Computed values

| formula | space group | system | observed | functional | remark | result |
|---|---|---|---|---|---|---|
| CsBa3 | Fm-3m | - | - | GGA-PBEsol | - | mean atomic volume 64.9 Å³/atom |
| HfS3 | P21/m | sheet, 1 layer | bulk HfS3 (ZrSe3 type, P21/m): optical gap = 2.8 eV (optical absorption) | HSE06@PBE | - | calculated Eg 2.03 eV |
| Li4Zn4As3P | P-43m | - | - | GGA-PBE | - | mean atomic volume 17.3 Å³/atom |
| VOCl | - | neutral vacancy on the O sublattice (v_{O}) in a sheet, 24 atoms/cell | - | LDA | doubtful | work function φ 5.35 eV |